DFT results

crystal & symmetry & system & theory & remark & result \\
\hline
interstitial H near the interface of Hf₀.₅Zr₀.₅O₂/SiO₂ on Si(001) & - & 0.6 Å into the amorphous SiO2 from interface 2, the first interface of SiO2 with Hf0.5Zr0.5O2, bonded to 1 O at charge +1, bonded to 1 Hf at charge -1 & HSE06 & one site in one model; its depth differs with its charge; this method missed its lab check; includes rebonding & mass-weighted displacement ΔQ between charge states +1 and -1 13.0 amu^½ Å \\
alpha-Al2O3 & R-3c & Te on O's site, net spin 1 μB at charge +3 and 0 μB at charge +2, in a metastable form at charge +3 & r2SCAN & one charge is never the lowest (negative U) & mass-weighted displacement ΔQ between charge states +3 and +2 2.17 amu^½ Å; largest atomic displacement between the +3 and +2 charge states 0.14 Å \\
interstitial Si near the interface of HfO2/SiO2 on Si(001) & - & 2.5 Å into the amorphous HfO2 from interface 2, the first interface of SiO2 with HfO2, bonded to 1 Hf + 3 O at charge +2, bonded to 1 Hf + 3 O at charge 0 & HSE06 & one site in one model; one charge is only metastable; the glass itself may hold the carrier; includes a wider rearrangement of the stack; not converged with the cell's size; this method missed its lab check; includes rebonding & mass-weighted displacement ΔQ between charge states +2 and 0 14.0 amu^½ Å \\
MgO & - & Os_Mg, net spin 3 μB at charge +3 and 2 μB at charge +2 & HSE06 & - & mass-weighted displacement ΔQ between charge states +3 and +2 1.04 amu^½ Å; largest atomic displacement between the +3 and +2 charge states 0.09 Å \\
AsGa & - & Bi_Ga, net spin 1 μB at charge +1 and 0 μB at charge 0 & DD-r2SCAN & - & mass-weighted displacement ΔQ between charge states +1 and 0 1.38 amu^½ Å; largest atomic displacement between the +1 and 0 charge states 0.05 Å \\
OZn & - & Se_O, net spin 1 μB at charge +1 and 0 μB at charge 0 & DD-r2SCAN & - & mass-weighted displacement ΔQ between charge states +1 and 0 2.39 amu^½ Å; largest atomic displacement between the +1 and 0 charge states 0.19 Å \\
Si & - & Liᵢ–Au_Si center, net spin 1 μB at charge -1 and 0 μB at charge -2 & HISS & - & mass-weighted displacement ΔQ between charge states -1 and -2 1.73 amu^½ Å; largest atomic displacement between the -1 and -2 charge states 0.08 Å \\
beta-Ga2O3 & C2/m & N on O's site next to a vacancy of O, on the O site with 3 Ga neighbours at a mean 1.91 Å and the O site with 4 Ga neighbours at a mean 2.01 Å, net spin 0 μB at charge +1 and 1 μB at charge 0, in a metastable form at charge +1 & DD-r2SCAN & one charge is never the lowest (negative U) & mass-weighted displacement ΔQ between charge states +1 and 0 9.11 amu^½ Å; largest atomic displacement between the +1 and 0 charge states 1.03 Å \\